## polar orthorhombic hafnium dioxide [Pca2₁], Zr-on-Hf substitution complexed with an O interstitial, charge -1, spin 1/2, about C1 symmetry, nucleus: O with 1 O at 2.00 Å and 4 Hf at 2.07 to 2.88 Å, part of the defect and with the most spin
DD-PBE0 on HSE06 geometries results
remark: this charge is never the stable one; the electron may be partly the host's own
¹⁷O isotropic hyperfine coupling constant: -60.7 MHz
electron–nuclear dipolar coupling constant T for ¹⁷O (A∥ = A_iso + 2T): -89.6 MHz
nuclear quadrupole coupling constant of ¹⁷O: -8.20 MHz
integrated spin magnetization in the atom's Voronoi volume: 0.544 electrons

## monoclinic ZrO2 [P21/c], Sr on Zr's site, charge -1, spin 1/2, about C1 symmetry, nucleus: O with 1 O at 2.09 Å and 4 Zr at 2.20 to 2.44 Å, 2.09 Å from the atom with the most spin
PBEsol on HSE06 geometries results
remark: this charge is never the stable one
¹⁷O isotropic hyperfine coupling constant: -58.2 MHz
electron–nuclear dipolar coupling constant T for ¹⁷O (A∥ = A_iso + 2T): -61.3 MHz
nuclear quadrupole coupling constant of ¹⁷O: -5.78 MHz
integrated spin magnetization in the atom's Voronoi volume: 0.393 electrons

## rutile germanium oxide [P4₂/mnm], As-on-Ge substitution complexed with an O vacancy, charge 0, spin 1/2, about Cs symmetry, nucleus: O with 3 Ge at 1.85 to 1.94 Å, 1.94 Å from the atom with the most spin
DD-PBE0 on HSE06 geometries results
remark: this charge is never the stable one
¹⁷O isotropic hyperfine coupling constant: -75.5 MHz
electron–nuclear dipolar coupling constant T for ¹⁷O (A∥ = A_iso + 2T): -10.6 MHz
nuclear quadrupole coupling constant of ¹⁷O: 7.71 MHz
integrated spin magnetization in the atom's Voronoi volume: 0.069 electrons

## theta-aluminium oxide, F-on-O substitution complexed with a Ga-on-Al substitution, charge 0, spin 1/2, on the Al site with 4 O at a mean 1.77 Å and the O site with 3 Al at a mean 1.83 Å, about Cs symmetry, nucleus: O with 3 Al at 1.73 to 1.88 Å, 4.11 Å from the atom with the most spin
PBEsol on HSE06 geometries results
remark: this charge is never the stable one
¹⁷O isotropic hyperfine coupling constant: -13.9 MHz
electron–nuclear dipolar coupling constant T for ¹⁷O (A∥ = A_iso + 2T): -0.70 MHz
nuclear quadrupole coupling constant of ¹⁷O: 2.48 MHz
integrated spin magnetization in the atom's Voronoi volume: 0.006 electrons